Calculated properties

We ran DFT (PBE) on tetragonal Sr₂TiNbO₆ (I4/m) and found that its volume per atom is 13 A^3/atom.

When trigonal YCuTe₂ (P3m1) is calculated with PET-OMat-S (machine-learned potential), the volume per atom is 28 A^3/atom.